* In7N2P5 (I-4m2, No. 119): PBEsol reflectance (589 nm) 30.79 %, refractive index at 589 nm 3.272, refractive index at 193 nm 1.287, k (193 nm) 2.409
* GaNb4C2P (P-6m2, No. 187), under 3 GPa: PBEsol reflectance (589 nm) 50.47 %, refractive index at 589 nm 3.905, k (589 nm) 2.734, refractive index at 193 nm 2.240, k (193 nm) 2.494
* AlAg8 (C2/m, No. 12): r2SCAN reflectance (589 nm) 91.47 %, refractive index at 589 nm 0.386, k (589 nm) 4.024, refractive index at 193 nm 1.021, k (193 nm) 1.338
* Ni4CoY2Si3 (P-4m2, No. 115), uniaxial strain ε = +1% along [100]: r2SCAN reflectance (589 nm) 56.03 %, refractive index at 589 nm 2.558, k (589 nm) 3.257, refractive index at 193 nm 1.806, k (193 nm) 1.774
* IrTiSi (Pnma, No. 62), under 15 GPa: PBEsol reflectance (589 nm) 51.53 %, refractive index at 589 nm 3.654, k (589 nm) 2.914, refractive index at 193 nm 1.972, k (193 nm) 2.185
* ScHfGa4 (F-43m): r2SCAN reflectance (589 nm) 61.05 %, refractive index at 589 nm 4.706, k (589 nm) 3.971, refractive index at 193 nm 0.996, k (193 nm) 2.794
* Sn2Cd2STe3 (P4mm, No. 99): PBEsol reflectance (589 nm) 57.52 %, refractive index at 193 nm 1.152, k (193 nm) 1.896
* PdK2O2 (Cmc21, No. 36): r2SCAN (remark: doubtful) reflectance (589 nm) 15.13 %, k (589 nm) 0.018
* Ti3NiRh2 (P4/mmm): r2SCAN reflectance (589 nm) 40.27 %, refractive index at 589 nm 3.010, k (589 nm) 2.019, refractive index at 193 nm 0.858, k (193 nm) 2.457
* CuNi4La2Si3 (P-4m2, No. 115): MS1 reflectance (589 nm) 55.31 %, refractive index at 589 nm 2.401, k (589 nm) 3.150, refractive index at 193 nm 1.615, k (193 nm) 2.031
* Cd4ZnO5 (R3m), at 4 GPa: PBEsol reflectance (589 nm) 15.24 %, refractive index at 589 nm 2.052, k (589 nm) 0.607, refractive index at 193 nm 1.912, k (193 nm) 0.669
* GeCl3 (R-3, No. 148), under 2 GPa: GW (G₀W₀@HSE06) (remark: doubtful: the result may owe much to the strain of another method's geometry) reflectance (589 nm) 7.438 %, refractive index at 589 nm 1.750, refractive index at 193 nm 2.098, k (193 nm) 0.000
* RuB (P-6m2): r2SCAN reflectance (589 nm) 43.06 %, refractive index at 589 nm 3.358, k (589 nm) 2.144, refractive index at 193 nm 2.381, k (193 nm) 2.095
* Au3Lu2Y (P4/mmm, No. 123): LAK reflectance (589 nm) 53.77 %, refractive index at 589 nm 1.308, refractive index at 193 nm 1.872, k (193 nm) 1.923
* T′-phase CuLa2O4, +5.4% [001]/[110] shear strain: PBEsol reflectance (589 nm) 9.834 %, refractive index at 589 nm 1.872, k (589 nm) 0.237, refractive index at 193 nm 2.337, k (193 nm) 1.169
* Al2ZnPt5 (Cmmm, No. 65): PBEsol reflectance (589 nm) 57.59 %, refractive index at 589 nm 3.884, k (589 nm) 3.575, refractive index at 193 nm 2.017, k (193 nm) 1.765
* CeAu2Sn2 (I4/mmm): r2SCAN reflectance (589 nm) 56.73 %, refractive index at 589 nm 3.233, k (589 nm) 3.459, refractive index at 193 nm 1.060, k (193 nm) 1.879
* MgSiO3 post-perovskite (Cmcm): TASK reflectance (589 nm) 6.107 %, refractive index at 589 nm 1.657, k (589 nm) 0.000, refractive index at 193 nm 1.764, k (193 nm) 0.000 [measured: MgSiO3 (clinoenstatite): refractive index 1.66 (at 589 nm, single listed index)]
* GaCaNO (Pca21, No. 29): r2SCAN (remark: doubtful) reflectance (589 nm) 13.45 %, k (589 nm) 0.000
* Ag3FeF7 (Cmmm, No. 65): r2SCAN reflectance (589 nm) 10.04 %, refractive index at 589 nm 1.359, k (589 nm) 0.691, refractive index at 193 nm 1.636, k (193 nm) 0.478
* SnSe (I4/mmm, No. 139): r2SCAN+rVV10 reflectance (589 nm) 52.75 %, k (589 nm) 2.768, refractive index at 193 nm 1.239, k (193 nm) 1.387 [measured: SnSe (Pnma): refractive index 3.595 (long-wavelength limit, n infinity)]
* FeSr2AsO6 (I4/m, No. 87), spin-restricted: HLE17 reflectance (589 nm) 18.42 %, refractive index at 589 nm 2.241, k (589 nm) 0.696, refractive index at 193 nm 1.679, k (193 nm) 0.530
* AlAg5NiRu (Pmm2, No. 25): r2SCAN reflectance (589 nm) 60.45 %, refractive index at 589 nm 2.686, k (589 nm) 3.685, refractive index at 193 nm 1.302, k (193 nm) 1.622
* Hf2CN (C2/m, No. 12), under 4.5 GPa: r2SCAN (remark: doubtful: two programs disagree under PBEsol) reflectance (589 nm) 45.30 %, k (589 nm) 1.758, k (193 nm) 1.754
* H6VO3F3 (R3m): HLE17 reflectance (589 nm) 3.762 %, refractive index at 589 nm 1.481, k (589 nm) 0.008, refractive index at 193 nm 1.584, k (193 nm) 0.285
* Ti2TaC (Cmmm, No. 65): r2SCAN reflectance (589 nm) 51.55 %, refractive index at 589 nm 3.162, refractive index at 193 nm 1.625, k (193 nm) 2.237
* GaIn3As3P (Cm, No. 8): PBEsol reflectance (589 nm) 41.94 %, refractive index at 589 nm 3.959, k (589 nm) 1.638, refractive index at 193 nm 1.011, k (193 nm) 2.396
* Nb5V3 (P4/mmm, No. 123), lattice fixed to that of V3Mo5: r2SCAN (remark: doubtful: two programs disagree under PBEsol) reflectance (589 nm) 62.04 %, refractive index at 589 nm 3.168, k (589 nm) 4.001
* TaP (I41md, No. 109), (100) biaxial strain, ε = -1.5%: LDA reflectance (589 nm) 48.78 %, refractive index at 589 nm 4.160, k (589 nm) 2.421, refractive index at 193 nm 2.561, k (193 nm) 2.646
* AsP3 (R3m): MS-PBEl reflectance (589 nm) 37.87 %, refractive index at 589 nm 3.838, k (589 nm) 1.142, refractive index at 193 nm 1.456, k (193 nm) 2.967
* InB3NP3 (Pm, No. 6), under 9 GPa: r2SCAN reflectance (589 nm) 35.11 %, refractive index at 193 nm 1.663, k (193 nm) 2.160
* SnSrO3 (P4/mbm, No. 127), lattice fixed to that of CaSnO3: HSE06+BSE reflectance (589 nm) 11.17 %, refractive index at 589 nm 2.004